compound  space group  theory  remark  formation energy per atom [eV/atom]
LaThN2I  No. 11  HSE  -  -1.81
Sr2CuAl  No. 160  r²SCAN  -  -0.15
Li2HfI6  No. 148  r²SCAN  doubtful: it includes the strain energy of another functional's geometry  -1.38
Cu2MoBr6  R-3  DFT-LDA  doubtful: it includes the strain energy of another functional's geometry  -0.61